Computed values

## IrRh2CoAl4 (R-3m)
GAM results
DOS within ~0.2 eV of EF: 0.413 states/eV per atom

## MgLaNi2Sb2 (P-3m1)
PBEsol+SOC results
DOS within ~0.2 eV of EF: 0.519 states/eV per atom

## CaLa2TiP4 (No. 10), in the CaY2TiP4 lattice
DFT (r2SCAN) results
DOS within ~0.2 eV of EF: 0.168 states/eV per atom

## TiPdGe (No. 189), uniaxial [1-100] strain of -1%
MS-B86bl results
DOS within ~0.2 eV of EF: 0.507 states/eV per atom

## TaPt2Ni (No. 139), uniaxial [001] strain of +3%
BEEF-vdW results
DOS within ~0.2 eV of EF: 0.431 states/eV per atom
average Fermi velocity: 4.817 10⁵ m/s
energy relative to the unstrained structure: 9.500 meV/atom
uniaxial stress (tension positive): 6.912 GPa

## Mo2Cr3Fe (R-3m), on the lattice of Nb2Cr3Fe
DFT (r2SCAN) results
DOS within ~0.2 eV of EF: 0.979 states/eV per atom
spin polarization near EF: -33.38 %
largest local spin magnetic moment μ_spin: 2.658 Bohr magnetons

## ruthenium (No. 225), biaxial ε∥ = +1%, (111) plane
rSCAN results
DOS within ~0.2 eV of EF: 1.069 states/eV per atom
average Fermi velocity: 6.944 10⁵ m/s
energy relative to the unstrained structure: 5.766 meV/atom
average in-plane normal stress (+ tensile, − compressive): 6.854 GPa

## PtPd3Co4 (I4/mmm)
DFT (r2SCAN) results
DOS within ~0.2 eV of EF: 0.852 states/eV per atom
spin polarization near EF: -64.42 %
largest local spin magnetic moment μ_spin: 2.128 Bohr magnetons

## CaAg2 (Imma)
TPSS results
DOS within ~0.2 eV of EF: 0.383 states/eV per atom

## NbRuFeIn (No. 216), +3% (001) biaxial strain, out-of-plane dimension fixed
DFT-LDA results
DOS within ~0.2 eV of EF: 0.327 states/eV per atom
average Fermi velocity: 1.927 10⁵ m/s

## Sc5Bi4Se (Immm)
DFT (PBEsol) results
DOS within ~0.2 eV of EF: 0.311 states/eV per atom

## FeCoMn2 (No. 47), in the FeCoPt2 lattice
DFT (r2SCAN) results
DOS within ~0.2 eV of EF: 0.709 states/eV per atom
average Fermi velocity: 3.951 10⁵ m/s
spin polarization near EF: -58.36 %
largest local spin magnetic moment μ_spin: 3.670 Bohr magnetons

## PdAgBr6 (C2/m), +1.5% biaxial strain in the (001) plane, other dimensions held
rev-vdW-DF2 results
DOS within ~0.2 eV of EF: 0.366 states/eV per atom

## Nb4Ni3 (No. 191)
DFT (r2SCAN) results
DOS within ~0.2 eV of EF: 0.964 states/eV per atom
shear modulus (VRH average): 109.8 GPa
Hill Young's modulus EH: 279.7 GPa
c11: 370.7 GPa
c12: 124.5 GPa
c13: 115.7 GPa

## GeSb2Se2Te2 (No. 166)
DFT (PBEsol) results
DOS within ~0.2 eV of EF: 0.430 states/eV per atom

## Ir7Ge (No. 225)
DFT (PBEsol) results
DOS within ~0.2 eV of EF: 0.770 states/eV per atom

## Co2HfSi2 (No. 139), +3% [110] uniaxial strain, lateral dimensions fixed
hybrid DFT (HSE06) results
DOS within ~0.2 eV of EF: 0.295 states/eV per atom

## Ti3SSe3Te2 (No. 156)
TM results
DOS within ~0.2 eV of EF: 0.371 states/eV per atom

## RbTiBr3 (No. 194), biaxial ε∥ = -0.8%, (11-20) plane
OFR2 results
DOS within ~0.2 eV of EF: 0.503 states/eV per atom

## Ag3POSe3 (No. 8)
DFT (PBEsol) results
DOS within ~0.2 eV of EF: 0.015 states/eV per atom

## AgCuIn4 (No. 12)
hybrid DFT (HSE06) results
DOS within ~0.2 eV of EF: 0.292 states/eV per atom

## HfSb (No. 194)
rVV10 results
DOS within ~0.2 eV of EF: 0.420 states/eV per atom

## AgInGa5 (No. 123), biaxial ε∥ = +2.4%, (110) plane
DFT (PBEsol) results
DOS within ~0.2 eV of EF: 0.360 states/eV per atom
average in-plane normal stress (+ tensile, − compressive): 0.886 GPa

## ZrRh4Ga3 (No. 166), biaxial ε∥ = +1%, (0001) plane
WC results
DOS within ~0.2 eV of EF: 0.597 states/eV per atom